DFT results

* SiC (F-43m), He_i at the Si-terminated core of the 90° Shockley partial, Burgers vector 1/6⟨112⟩, line along ⟨110⟩, glide plane (111), core structure: glide set, with the double-period reconstruction, one defect per 12.3 Å of line: r2SCAN (remark: this method missed its lab check in Si) binding energy to the dislocation in charge state 0 (positive = attractive) 1.15 eV